First-principles data

Pa2AcCeO8 (I-4m2) by HSE -> magnitude of the largest Ce magnetic moment within atomic spheres 0.94 μ_B
BaCuF6 (R-3m) by HSE -> magnitude of the largest Cu magnetic moment within atomic spheres 0.64 μ_B
Be2AgBaCl8 (R-3) by HSE -> magnitude of the largest Ag magnetic moment within atomic spheres 0.41 μ_B
AgLi6Br8 (Fm-3m) by HSE -> magnitude of the largest Ag magnetic moment within atomic spheres 0.29 μ_B, magnitude of the largest Br magnetic moment within atomic spheres 0.11 μ_B
AgBaF6 (R-3m) by HSE -> magnitude of the largest Ag magnetic moment within atomic spheres 0.44 μ_B
RhMnSbO6 (C2/c) by HSE -> magnitude of the largest Mn magnetic moment within atomic spheres 3.46 μ_B, magnitude of the largest Rh magnetic moment within atomic spheres 0.53 μ_B
Co2BiO6 (P-31m) by HSE -> magnitude of the largest Co magnetic moment within atomic spheres 1.02 μ_B
PbCo(PO4)2 (C2/m) by HSE -> magnitude of the largest Co magnetic moment within atomic spheres 2.60 μ_B